Calculated properties

1. Co-Cu compound CoCu (No. 221): DFT (PBEsol) largest spin moment on one atom 1.434 μB
2. Mn3S2Se (No. 186): r²SCAN+SOC largest spin moment on one atom 4.492 μB, largest orbital moment on one atom, in size 0.005 μB
3. NaMnPO5 (P-1), +1.5% shear strain between [001] and [010]: DFT (r2SCAN) largest spin moment on one atom 2.599 μB, energy relative to the unstrained cell 0.251 meV/atom, shear stress 0.434 GPa
4. indium nickel iron fluoride In2NiFeF7 (No. 44): PBE+U largest spin moment on one atom 4.390 μB
5. C8H32B6CrO2 (No. 14): DFT (PBEsol) (remark: not the ground state; doubtful: the run may have ended in a false, metastable or unconverged electronic or spin state) largest spin moment on one atom 1.806 μB
6. iron manganese oxide FeMnO3 (No. 11), at p = 4 GPa: DFT (r2SCAN) largest spin moment on one atom 3.742 μB
7. Re3Fe (P63/mmc): PBEsol+SOC (remark: doubtful) largest spin moment on one atom 0.600 μB
8. MnS6F2 (No. 12), (010) in-plane biaxial strain of -1.2%: r²SCAN+SOC largest spin moment on one atom 4.548 μB, largest orbital moment on one atom, in size 0.000 μB
9. copper cadmium tin oxide Cu2CdSnO4 (No. 5): LDA+U largest spin moment on one atom 0.639 μB
10. NaPuCO5 (No. 194), (11-20) in-plane biaxial strain of +3.6%: MVS largest spin moment on one atom 3.271 μB
11. BiNi2GaO6 (R3), -3.6% biaxial strain in the (11-20) plane: hybrid DFT (HSE06) largest spin moment on one atom 1.678 μB, energy relative to the unstrained cell 23.85 meV/atom, mean in-plane stress, positive in tension -10.54 GPa
12. gold copper iron oxide AuCuFe2O4 (No. 187), (0001) in-plane biaxial strain of +1.2%: DFT (r2SCAN) largest spin moment on one atom 4.108 μB, energy relative to the unstrained cell 2.205 meV/atom, mean in-plane stress, positive in tension 2.796 GPa
13. eriochalcite (H4CuO2Cl2), at p = 5 GPa: rev-vdW-DF2 largest spin moment on one atom 0.588 μB
14. manganese sulfide MnS2 (No. 227), same cell size and shape as TiS2: hybrid DFT (HSE06) largest spin moment on one atom 3.582 μB; vs experiment: unstrained MnS2 (Pa-3): ordered moment = 5 μB (for Mn, 4.2 K)
15. aluminum vanadium niobium oxide AlVNb2O8 (No. 8), moments aligned ferromagnetically: TM largest spin moment on one atom 1.711 μB
16. chromium nitride CrN (No. 139): DFT (r2SCAN) largest spin moment on one atom 2.526 μB; vs experiment: CrN (orthorhombic, Pnma): ordered moment = 2.4 μB (for Cr)
17. Cu2FeAlO4 (P-31m): DFT (r2SCAN) largest spin moment on one atom 4.083 μB
18. zinc molybdenum fluoride ZnMoF6 (No. 148): AM05+U largest spin moment on one atom 1.719 μB
19. calcium osmium bismuth oxide Ca2OsBiO6 (No. 148): hybrid DFT (HSE06) largest spin moment on one atom 2.245 μB, median energy of the optical transitions 6.694 eV
20. Ge2MnSe4 (No. 12), all spins aligned parallel: rev-vdW-DF2 largest spin moment on one atom 2.781 μB, density of states within about 0.4 eV of the Fermi level 0.451 states/eV per atom, spin polarisation near the Fermi level -20.94 %
21. ordered MnS0.75Se0.25 (No. 156), same cell size and shape as Cd4S3Se: DFT (PBEsol) largest spin moment on one atom 4.430 μB
22. RbErS2 (P63/mmc), on the lattice of CsErS2: hybrid DFT (HSE06) largest spin moment on one atom 2.998 μB
23. manganese mercury selenide MnHg3Se4 (No. 215), AFM, alternating (111) planes: WC largest spin moment on one atom 4.321 μB
24. Cu2FeGeSe4 (No. 31): DFT (r2SCAN) (remark: not the ground state) largest spin moment on one atom 3.362 μB
25. nickel zirconium oxide NiZrO3 (No. 148): vdW-DF-cx largest spin moment on one atom 1.522 μB
26. cesium osmium fluoride CsOsF6 (No. 166): rSCAN largest spin moment on one atom 1.480 μB
27. RbCrS2O8 (No. 147): mBJ largest spin moment on one atom 2.739 μB
28. CsKMoOF5 (Imm2), +2% biaxial strain in the (010) plane: BEEF-vdW largest spin moment on one atom 0.871 μB
29. Mg-Fe-Sn compound MgFeSn (No. 129), AFM ↑↓↑↓: DFT (PBEsol) largest spin moment on one atom 2.102 μB, energy relative to the parallel start 79.29 meV per Fe atom, density of states within about 0.4 eV of the Fermi level 0.867 states/eV per atom
30. SrBiFeNbO6 (R3), -1.5% biaxial strain in the (0001) plane: hybrid DFT (HSE06) largest spin moment on one atom 3.574 μB, energy relative to the unstrained cell 5.102 meV/atom, mean in-plane stress, positive in tension -4.156 GPa
31. CaCu3SiGe3O12 (No. 148): LDA+U largest spin moment on one atom 0.659 μB
32. strontium manganese niobium oxide Sr2MnNbO6 (No. 87): hybrid DFT (HSE06) largest spin moment on one atom 3.708 μB